Calculated properties

Within PBEsol, the (100) surface of MnP-type PdSi (Pnma) (11.1 Å film) is found to have an average nearest-neighbour interatomic distance of 2.409 Å, a slab thickness between the outermost nuclei of 10.04 Å and a shortest interatomic distance of 2.362 Å.